1. gas-phase electron-impact dissociative ionization e + CF₃CH₂ → CF₃⁺ + CH₂ + 2e, parent molecule: 2,2,2-trifluoroethyl radical: r2SCAN-D4//ωB97X-D3(BJ) (remark: not checked against measurements) reaction threshold energy from thermochemistry at 0 K 13.48 eV
2. bare C54-TiSi2(001), surface Ti atom (bonded to 8 Si, and to F of the adsorbate; 2.1 Å below the adsorbate-free surface's top heavy atom) beside intact adsorbed MoF6, coverage 0.64 per nm²: PBEsol ΔSCF on r2SCAN+rVV10 geometries (remark: its lab check passed, but had no case like this; the thin slab distorts; the surface is metastable, as it has a lower form; partly dissociated, with a bond stretched by over 18%; at best metastable, as a reacted form is lower; a bond of the surface opens) Ti 2p3/2 CLS relative to the substrate component 0.57 eV
3. hydrogenated amorphous silicon carbonitride (a-SiCN:H, 39 at.% H, Si₃₆N₂₂C₂₈H₅₄ cell), one CO molecule: r2SCAN on r2SCAN+rVV10 geometries (remark: not checked against measurements; the glass is a bond-switching model; for the intact gas, which may also react with the glass; in some cells the gas only turns or shifts at the saddle) gas permeation barrier, taken as the maximum insertion energy along the easiest path through the glass with respect to the free gas (median of 5 supercells) 0.63 eV, 5-cell median of the bottleneck energy on the easiest diffusion path through the glass, relative to the most stable site 0.56 eV
4. polar orthorhombic (Pca21) ZrO2 with Y on 3.12% of the cation sites and Ta on 3.12% of the cation sites, stress-free, one quasi-random Zr30YTaO64 cell: LDA (remark: not checked against measurements) lattice parameter a 5.216 Å, b-axis length 5.020 Å, lattice parameter c 5.035 Å